DFT results

1. Al3 Ir5 (space group Cmmm, orthorhombic): PET-OMat-S (machine-learned potential) average volume per atom 14.2 Å3/atom
2. Eu1 Ga1 Si1 Zn2 (space group I4mm, tetragonal): PET-OMat-S (machine-learned potential) average volume per atom 19.1 Å3/atom
3. Ag1 Ca1 Pd1 (space group Imma, orthorhombic): HSE average volume per atom 20.7 Å3/atom
4. ordered W0.25Mo0.75Se2 (space group P-6m2, hexagonal), +1.5% uniaxial strain along [11-20]: r²SCAN+rVV10 average volume per atom 20.8 Å3/atom
5. ordered In0.25Ga0.25Al0.5Sb (space group P-4m2, tetragonal): r²SCAN average volume per atom 30.7 Å3/atom
6. Cu2 Mg1 Sr1 (space group P63/mmc, hexagonal): SG4 average volume per atom 22.5 Å3/atom
7. Al6 As1 P5 (space group C222, orthorhombic): GGA-PBEsol average volume per atom 20.9 Å3/atom
8. InGa3P4 (space group P3m1): LDA average volume per atom 21.1 Å3/atom
9. Hg3 S1 Se2 (space group Cmc21, orthorhombic): PET-OMat-S+D3(BJ) (machine-learned potential) average volume per atom 28.3 Å3/atom
10. Si7C (space group Pmm2), -1.6% uniaxial strain along [100]: vdW-DF2 average volume per atom 18.1 Å3/atom
11. Ag2 Au1 Rb1 S2 (space group C2/m, monoclinic): r²SCAN average volume per atom 28.5 Å3/atom
12. In3 Sc2 Se6 Y1 (space group C2/m, monoclinic): SevenNet-0 (machine-learned potential) average volume per atom 27.1 Å3/atom